crystal  space group  case  method  result
BaAuInBi  No. 63  -  r2SCAN+rVV10  atomic volume 30.4 Å^3/atom
Li5CuI3Br3  No. 8  -  r2SCAN+D4  crystallographic density D_x 3.56 g/cm^3
TeBr2Cl2  P2/c  -  an independent-particle absorption spectrum (r2SCAN+rVV10, shifted to HSE06's gap)  birefringence (λ = 589 nm) 0.406; real part of the complex refractive index at 589 nm 2.49; calculated energy of the absorption threshold above the fundamental gap 0.03 eV
zincblende GaP  No. 216  temperature: 300, carriers: holes, doping: 19  AMSET in r2SCAN with spin-orbit coupling  Seebeck coefficient calculated with AMSET at room temperature and a hole concentration of 10¹⁹ cm⁻³ 316 μV K⁻¹
perovskite HgTiO3  No. 167  -  DFT-r2SCAN  atomic volume 11.4 Å^3/atom
BiTeO3F  P21  -  r2SCAN+rVV10  atomic volume 15.2 Å^3/atom
CoAl3Te  P4/nmm  -  r2SCAN+rVV10, from the Fermi surface  mean plasma energy ħω_p 3.42 eV
CrTeI  No. 109  transition: Curie  r2SCAN+rVV10 fit to orders, Monte Carlo  Curie temperature from energy mapping 278 K